Calculated properties

formula; case; theory; remark; transition level above valence band of 4H-SiC (+4/+3) [eV]
regular C-C bond with added 2 H near the interface of SiO2 on the polar faces of 4H-SiC (model 4); 1.1 Å deep in 4H-SiC, interface 1, Si-face (0001) 4H-SiC/SiO2; HSE06 hybrid DFT; "one site in one model; a metastable level; the passivant doesn't stay bonded at the defect; the defect moves or rebonds away from this site; this method missed its lab check"; 0.32